DFT results

Formula	Space group	System	experimental value	Method	Remark	Calculated VBM–CBM gap [eV]
zinc-blende GaP	-	fixed AlP cell	unstrained GaP (F-43m): band gap = 2.24 eV (300 K)	GW (G0W0 from PBE)	-	2.10
magnesium zinc oxide (Mg5ZnO6)	C2/m	-	-	HSE06@PBE	-	5.60
titanium hafnium oxide (TiHf2O6)	C222	-	-	HSE06	-	6.04
SnSi2O6	C2	at 6 GPa	-	PBE0	-	5.91
Mg4TiSiO8	F-43m	-	-	PBEsol	-	4.65
Zr2Rh4AlPb	R-3m	-	-	TPSS	-	0.00
lanthanum yttrium aluminum oxide (LaYAl2O6)	P4/mmm	-	-	PBE	-	3.20
Ce2SnSiO8	I-4m2	(110) biaxial strain, ε∥ = +2%, ε⊥ = 0	-	PBE0	-	3.38
W-Ti-Al compound WTiAl10	P312	-	-	r2SCAN	-	0.00
ordered WS1.5Se0.5	Pm	-	-	r2SCAN+rVV10	-	1.01
hafnium telluride (HfTe2)	-	two-dimensional structure, in-plane εxx = εyy = +2%	-	PBE	-	0.00
lithium bismuth chromium oxide (LiBiCr4O8)	I-4m2	-	-	PBEsol	-	1.13
ordered Mg0.5Zn0.5F2	I4_1/amd	-	-	HSE06@PBE	-	6.58
defect chalcopyrite HgGa2S4	I-4	+1.5% biaxial strain in the (001) plane, other dimensions held	unstrained HgGa2S4 (I-4): band gap = 2.84 eV (single crystal, photoelectric measurements)	HSE06@PBE	-	2.61
Cd2MnSeTe2	Imm2	-	-	HSE06	-	1.44
tin sulfide (SnS2)	-	two-dimensional structure	-	PBE	-	1.57
In2YAlN4	Ama2	-	-	PBEsol	doubtful: it relaxed to a cell whose proportions differ from the given one's by over 8%	0.66
Co-Cu compound CoCu	R-3m	-	-	r2SCAN	-	0.00
In4NP3	R3m	-3% uniaxial strain along [1-100], other dimensions held	-	HSE06	doubtful: the step to a band edge, which was taken from another method's bands, may not hold here	0.00
α-MgSO4	-	-	-	SCAN	-	6.39
HgTlAsCl	P3m1	at a pressure of 2 GPa	-	r2SCAN	-	0.00
Ti-Ta-Mo compound TiTaMo	Imma	-	-	PBE	-	0.00
AlB2-type TaB2	-	-	band gap = 0 eV (metallic, no gap)	vdW-DF-cx	-	0.00
Si2CGe	Cm	+2% strain applied along the [100] axis	-	r2SCAN	-	0.00
CuAu-ordered AlInAs2	P-4m2	-	-	PBE	-	0.72
ZnN4H8Br2	C2/m	(001) in-plane biaxial strain of +1%	-	HSE06@PBE	-	5.63
ordered PbS0.5Te0.5	C2/m	-	-	PBE	-	1.18
ordered Sc0.5In0.5N	P4/mmm	-	-	GW (G0W0 from PBE)	-	0.80
ordered Hg0.125Zn0.875Te	Pm	(010) in-plane biaxial strain of +3%	-	LDA	-	0.35
PtPdGeSi	P21/m	-	-	r2SCAN	-	0.00
scandium aluminum oxide (ScAl3O6)	R3	ε = +3.6% along [0001], all other strain components zero	-	HSE03	-	6.88
HfGeO4	P-4m2	at 16 GPa	-	GW (G0W0 from PBE)	-	2.54